DFT results

formula; space group; method; remark; result
CaMgS2; P4/mmm; GGA-PBEsol; without LO-TO splitting; highest zone-center phonon 321 cm⁻¹
Cu2LaP2; P-3m1; GGA-PBEsol; -; "elastic constant C33 196.5 GPa; elastic constant C44 25.32 GPa; Drude plasma energy (mean over directions) 4.244 eV; Drude plasma energy (in the basal plane) 4.274 eV; Drude plasma energy (along c) 4.183 eV; resistivity times mean free path, ρλ (mean over directions) 13.23 10⁻¹⁶ Ω m²"
Hg3Sb2AsP3; Cm; optB88-vdW; -; volume 29.3 Å³ per atom
GaInScN3; P3m1; WC; -; volume 11.1 Å³ per atom
La5Al; Cmmm; PET-OMat-S (machine-learned potential); -; volume 32.9 Å³ per atom
Hg6Se4TeS; Cm; AM05; doubtful: it includes the strain energy of another functional's geometry; formation energy -0.20 eV per atom
IrPd; R-3m; r2SCAN meta-GGA; -; "resistivity from phonons at 300 K (in the basal plane) 10.75 μΩ cm; resistivity from phonons at 300 K (along c) 8.233 μΩ cm; electron-phonon coupling constant λ 0.495; electrons' mean free path at 300 K 5.262 nm"
MoWSnS6; Cm; mBJ; -; hole mass (harmonic mean over directions) 1.430 m_e